Calculated properties

We ran rev-vdW-DF2//r2SCAN+rVV10 on SiPh(OMe)3 adsorbed on amorphous HfO2 with 6.7 OH per nm² (coverage 0.42 per nm², intact) (remark: not checked against measurements; one small patch, and a learned potential made the glass) and found that its adsorption energy (negative if bound) is -1.25 eV.
We ran PBEsol on r2SCAN geometries on Al migration by the vacancy mechanism in TiSi2 in Fddd (on Si's site, paired with a vacancy of Si, axes a < b < c) (remark: not checked against measurements) and found that its solute-vacancy binding energy (positive if they attract) is 0.06 eV.
We ran transition-state theory with Eckart tunneling on ωB97M-V//ωB97X-D3(BJ) on the gas-phase reaction Ti(N(CH3)2)4 + Si(NH2)4 → Ti(NHSi(NH2)3)(N(CH3)2)3 + HN(CH3)2 (second reactant: a molecular model of an amino group; surface modeled: silicon nitride) (remark: not checked against measurements; another of the model's groups binds in the highest saddle, which may lie too low) and found that its log10 of the rate constant in cm³ molecule⁻¹ s⁻¹ (100 °C, high-pressure limit) is -22.3, its log10 of the rate constant in cm³ molecule⁻¹ s⁻¹ (200 °C, high-pressure limit) is -21.2, its log10 of the rate constant in cm³ molecule⁻¹ s⁻¹ (300 °C, high-pressure limit) is -20.4 and its log10 of the rate constant in cm³ molecule⁻¹ s⁻¹ (400 °C, high-pressure limit) is -19.8.
When the first transition state in the aqueous cleavage of the Si-Si bond of SiH(OH)2-SiH3 (a cluster model of silicon) by HF2⁻ (3 further explicit waters, etchant at 1 mol/L, associative path; at this point: Si-F forms) is calculated with B3LYP-D4/C-PCM, the Si-Si distance (bond to the leaving group) is 2.340 Å, the magnitude of the imaginary frequency is 88 cm-1, the Si-F distance (forming bond) is 2.556 Å and the angle between the forming bond and the bond to the leaving group is 70 degrees.
When a freestanding 0.48-nm-diameter nanowire oriented along the [2-1-10] direction of MoP (molybdenum phosphide) in P-6m2 (4 atoms per repeat, as Mo2P2) is calculated with PBEsol on rescaled r2SCAN geometries, the density of states at the Fermi level is 1.34 states/(eV atom).
When the Vac_Ga defect in beta-gallium(III) oxide (charge +1, spin 1, on the Ga site with 4 O at a mean 1.84 Å, about C1 symmetry, nucleus: Ga with 5 O at 1.88 to 2.05 Å, part of the defect, 3.5 Å from the atom with the most spin) is calculated with PBEsol on HSE06 geometries (remark: a lower, rearranged state exists; the state is in doubt; the isotropic part lacks core polarization), the isotropic ⁶⁹Ga hyperfine coupling a is -7.42 MHz and the axial ⁶⁹Ga hyperfine coupling b (A∥ = a + 2b) is 0.34 MHz.
When TS3 of the aqueous Si(NH2)3-N(SiH3)2 + H2O reaction assisted by H2SO4 (Si–N cleavage, cluster model of SiN_x) (3 further explicit waters, etchant at 1 mol/L, its parts already together, associative path; at this point: H transfer) is calculated with B3LYP-D4/C-PCM, the Si-N distance (bond to the leaving group) is 1.823 Å and the magnitude of the imaginary frequency is 1047 cm-1.
When the B_i defect in AlAs (aluminum arsenide) (charge +1, no free-carrier scattering, 1e20 defects/cm³) is calculated with r2SCAN + T-matrix and Boltzmann transport (remark: this method missed its lab check on dopants that give free carriers; the defect's scattering is probably a little low), the mean phonon-defect scattering rate (0.5 THz) is 0.063 ns⁻¹, the mean phonon-defect scattering rate (1 THz) is 1.6 ns⁻¹, the mean phonon-defect scattering rate (1.5 THz) is 26 ns⁻¹, the mean phonon-defect scattering rate (2 THz) is 180 ns⁻¹, the mean phonon-defect scattering rate (3 THz) is 68 ns⁻¹ and the mean phonon-defect scattering rate (4 THz) is 58 ns⁻¹.